Computed values

Compound, Symmetry, Method, ε_1 at 633 nm, Imaginary dielectric function ε_2(633 nm)
TaCuGaAl, Pmmm, r2SCAN, 7.3, 17
Ga2Mg3Pd2, "R-3m, rhombohedral", r2SCAN, -6.9, 17